First-principles data

* Ca2LaS3 (space group P-3m1): RPA@r2SCAN formation energy -2.4 eV/atom
* Hf2ZrPbO8 (space group I-4): GGA-PBEsol formation energy -2.8 eV/atom
* ordered W0.5Mo0.5Pt (space group P4/mmm): r²SCAN volume 15 Å³/atom
* Ga3AlAs2Sb2 (space group C2): MACE-MPA-0 (machine-learned potential) bulk modulus 53 GPa
* RuTi2Si2 (space group Immm), +1.6% biaxial strain in the (001) plane: TM density of states within about 0.2 eV of the Fermi level 0.715 states/eV per atom, energy relative to the unstrained cell 9.891 meV/atom, mean in-plane stress, positive in tension 6.840 GPa
* Ru3Zr5 (space group P4/mmm), -2.25% uniaxial strain along [110]: r2SCAN-L density of states within about 0.2 eV of the Fermi level 0.685 states/eV per atom, energy relative to the unstrained cell 4.953 meV/atom, uniaxial stress, positive in tension -3.620 GPa
* RhAu2Zn3 (space group P4/mmm): r²SCAN lattice constant a 2.999 Å, lattice constant c 9.899 Å, density 12.92 g/cm³, mean distance to the nearest neighbour 2.659 Å, mean distance from Au to its 14 nearest neighbours 2.906 Å
* Mn3Cd3Se4Te2 (space group P3m1), on the lattice of Mg3Mn3Se4Te2: r²SCAN net magnetic moment 1.2 μB/atom
* MnCu2SiSe4 (space group I-42m): HSE volume 22 Å³/atom
* Ge3TeSe8 (space group R-3m): r2SCAN+rVV10 volume 24 Å³/atom
* BiFrBr6 (space group R-3), +2.25% biaxial strain in the (11-20) plane: mBEEF energy relative to the unstrained cell 1.296 meV/atom, mean in-plane stress, positive in tension 0.321 GPa
* AlTi4Mg3 (space group P4/mmm): GGA-PBEsol elastic constant C33 90.20 GPa, elastic constant C44 82.77 GPa, Poisson's ratio (Hill average) 0.327
* InAuPd (space group Imma): PET-OMat-S (machine-learned potential) shear modulus (Hill average) 35.57 GPa, Young's modulus (Hill average) 94.24 GPa, Poisson's ratio (Hill average) 0.325, longitudinal speed of sound in a polycrystal 3.563 km/s, transverse speed of sound in a polycrystal 1.816 km/s, elastic Debye temperature 218.0 K
* Cu3Au-type Cu3Pt, at 3 GPa: r²SCAN lattice constant a 3.665 Å, density 13.01 g/cm³, mean distance to the nearest neighbour 2.592 Å, mean distance from the Pt site to its 12 nearest neighbours 2.592 Å; vs lab value: Cu3Pt (ordered Cu3Au type, Pm-3m) at ambient pressure: a = 3.682 Å
* D1a Ni4W: r2SCAN+rVV10 density of states within about 0.2 eV of the Fermi level 0.865 states/eV per atom
* Ag2PdNiO4 (space group P2/m), +2% biaxial strain in the (001) plane: GGA-PBEsol volume 13 Å³/atom